Simulation summary

| Crystal | Case | Theory | Remark | Result |
|---|---|---|---|---|
| In-Ga-O in the amorphous phase (In:Ga at. ratio 2:1) | O atom (bonded to 2 In and 1 Ga; 2.72 Å from the defect) at an O vacancy holding one H (charge -1; as H on metal; the missing O was bonded to 2 In and 2 Ga; nearest metals In at 1.9 Å, Ga at 1.9 Å, Ga at 2.1 Å, In at 2.6 Å and Ga at 3.5 Å) | LAK on r2SCAN geometries | such values missed their lab check; a learned potential made the glass; metals trap two of the electrons, and in HSE06 such forms are almost never as stable as charge +1 | nuclear quadrupole coupling constant C_Q of ¹⁷O 5.10 MHz |
| surface-hydroxylated (0001) α-Al₂O₃ (areal density of bridging OH = 15.3 nm⁻²) | surface O atom (bonded to 2 Al, and to Sb of the adsorbate; accepting an H bond from O; level with the adsorbate-free surface's top heavy atom) beside the adsorbed product of the step O-H* + Sb(OEt)3 → O-Sb(OEt)2* + EtOH, θ = 0.73 nm⁻² | r2SCAN on r2SCAN+rVV10 geometries | the product may have lower forms | atoms-in-molecules (AIM) charge on O in the ground state -1.45 e |